DFT results

Rh-Pt compound RhPt in P4/mmm, tetragonal, (1 1 0)-oriented surface, slab thickness = 5.8 Å by revPBE => density of states within about 0.2 eV of the Fermi energy 1.836 states/eV per atom
Co2ZrSi2 in I4/mmm, (100) surface, 5.6 Å film by WC => density of states within about 0.2 eV of the Fermi energy 1.052 states/eV per atom
TiVP2S6 in C2, sheet, 2 layers by LDA (remark: doubtful) => density of states within about 0.2 eV of the Fermi energy 0.322 states/eV per atom, spin polarization near the Fermi level -97.23 %, largest local spin magnetic moment μ_spin 2.094 μ_B
(0 0 1) C49 TiSi2 surface in Cmcm, orthorhombic, slab thickness = 8.8 Å by PBE => density of states within about 0.2 eV of the Fermi energy 0.338 states/eV per atom
cadmium tin antimonide CdSnSb2, (11-20) surface slab, around 7 Å in thickness, indices relative to the ordered structure's axes by PBEsol (remark: doubtful: the k-mesh, or the interpolation on it, may be too coarse) => density of states within about 0.2 eV of the Fermi energy 0.552 states/eV per atom
(1 1 0) Hf3TiC2N2 surface in P4mm, tetragonal, slab thickness = 11.4 Å by PBEsol => density of states within about 0.2 eV of the Fermi energy 0.227 states/eV per atom
Co2Sb in P4/nmm by LDA => density of states within about 0.2 eV of the Fermi energy 1.497 states/eV per atom, spin polarization near the Fermi level -49.61 %, largest local spin magnetic moment μ_spin 0.713 μ_B
tungsten molybdenum silicide WMoSi4, (100) surface slab, ~8 Å thick ({001} of the parent tetragonal lattice), outermost Si replaced by As by r2SCAN => density of states within about 0.2 eV of the Fermi energy 0.710 states/eV per atom
(11-20) hexagonal MnNiGe surface in P63/mmc, hexagonal, slab thickness = 6.1 Å by PBE => density of states within about 0.2 eV of the Fermi energy 0.840 states/eV per atom, spin polarization near the Fermi level -17.01 %, largest local spin magnetic moment μ_spin 3.199 μ_B
titanium vanadium carbide Ti2VC3 in Immm, orthorhombic, (0 0 1)-oriented surface, slab thickness = 18.0 Å by LDA => density of states within about 0.2 eV of the Fermi energy 0.350 states/eV per atom
cobalt nickel silicide Co2NiSi6 in P-3m1, trigonal, (10-10)-oriented surface, slab thickness = 9.9 Å by r2SCAN (remark: doubtful) => density of states within about 0.2 eV of the Fermi energy 0.362 states/eV per atom
manganese zinc oxide MnZnO2 in P-6m2, hexagonal by PBEsol (remark: not the ground state) => density of states within about 0.2 eV of the Fermi energy 0.162 states/eV per atom, Fermi velocity averaged over the Fermi surface 3.674 10⁵ m/s, spin polarization near the Fermi level 78.22 %, largest local spin magnetic moment μ_spin 4.268 μ_B
1T-TiSe2 in P-3m1, sheet, 5 layers by PBEsol => density of states within about 0.2 eV of the Fermi energy 0.324 states/eV per atom
CoCu3 in Pm-3m, (111) surface, 6.1 Å film by PW91 => density of states within about 0.2 eV of the Fermi energy 1.043 states/eV per atom, spin polarization near the Fermi level -72.47 %, largest local spin magnetic moment μ_spin 1.437 μ_B
thorium cobalt silicide ThCo2Si2 in I4/mmm, tetragonal, (1 0 0)-oriented surface, slab thickness = 4.0 Å by rVV10 => density of states within about 0.2 eV of the Fermi energy 0.576 states/eV per atom, largest local spin magnetic moment μ_spin 0.000 μ_B
Au-Ga compound AuGa2, (111) surface slab, about 14 Å thick, with antimony in place of the outermost gallium by PBE => density of states within about 0.2 eV of the Fermi energy 0.344 states/eV per atom
palladium nickel germanide PdNiGe2 in Pmm2, orthorhombic by LDA => density of states within about 0.2 eV of the Fermi energy 0.298 states/eV per atom, Fermi velocity averaged over the Fermi surface 6.136 10⁵ m/s
Pd-Ni compound PdNi in Pmmn, orthorhombic, (1 0 0)-oriented surface, slab thickness = 9.4 Å by PBE => density of states within about 0.2 eV of the Fermi energy 1.790 states/eV per atom, spin polarization near the Fermi level -79.64 %, largest local spin magnetic moment μ_spin 0.938 μ_B
L12 AlFe3 in Pm-3m, (111) surface, 4.2 Å film by PBE => density of states within about 0.2 eV of the Fermi energy 1.105 states/eV per atom, spin polarization near the Fermi level -57.78 %, largest local spin magnetic moment μ_spin 2.423 μ_B
Ni3Sn4 in C2/m by PBEsol => density of states within about 0.2 eV of the Fermi energy 0.397 states/eV per atom
Fe2ZrSi2 in I4/mmm, (100) surface, 5.7 Å film by PBEsol (remark: doubtful) => density of states within about 0.2 eV of the Fermi energy 1.073 states/eV per atom
Fe-Pt-Ni compound FePt2Ni in Pmmm, orthorhombic, (1 1 0)-oriented surface, slab thickness = 4.3 Å by optB88-vdW => density of states within about 0.2 eV of the Fermi energy 1.199 states/eV per atom, spin polarization near the Fermi level -45.54 %, largest local spin magnetic moment μ_spin 3.208 μ_B
Fe2GeSi in P21, (001) surface, 13.8 Å film by PBE => density of states within about 0.2 eV of the Fermi energy 0.828 states/eV per atom, spin polarization near the Fermi level -50.85 %, largest local spin magnetic moment μ_spin 2.120 μ_B
Co, (0001) surface slab, about 14 Å thick, with iridium in place of the outermost cobalt by LDA (VWN) => density of states within about 0.2 eV of the Fermi energy 1.100 states/eV per atom, spin polarization near the Fermi level -22.67 %, largest local spin magnetic moment μ_spin 1.676 μ_B